Simulation summary

rev-vdW-DF2 gives the reaction Mo(CH2CHCHCH2)3(g) + 3/2 NH3(g) → Mo(s) + 21/4 C2H4(g) + 3/2 HCN(g) (remark: this method missed its lab check, putting depositions too far uphill) a reaction energy without zero-point or thermal corrections of 3.26 eV, a free energy change of the reaction at 200 °C, 1 bar of each gas of -0.71 eV, a free energy change of the reaction at 300 °C, 1 bar of each gas of -1.46 eV and a free energy change of the reaction at 400 °C, 1 bar of each gas of -2.20 eV.
RPBE//rev-vdW-DF2 predicts that the reaction Rh(CH2CHCH2)(CO)2(g) + 1/2 CH3OH(g) → Rh(s) + CH3CHCH2(g) + 1/2 HCHO(g) + 2 CO(g) (remark: this method missed its lab check, putting depositions too far uphill) has a reaction energy without zero-point or thermal corrections of 1.30 eV, a free energy change of the reaction at 200 °C, 1 bar of each gas of -0.20 eV, a free energy change of the reaction at 300 °C, 1 bar of each gas of -0.48 eV and a free energy change of the reaction at 400 °C, 1 bar of each gas of -0.76 eV.
rev-vdW-DF2 predicts that the reaction RuCl4(g) → Ru(s) + 2 Cl2(g) (remark: this method missed its lab check, putting depositions too far uphill) has a reaction energy without zero-point or thermal corrections of 1.52 eV, a free energy change of the reaction at 200 °C, 1 bar of each gas of 1.00 eV, a free energy change of the reaction at 300 °C, 1 bar of each gas of 0.90 eV and a free energy change of the reaction at 400 °C, 1 bar of each gas of 0.80 eV.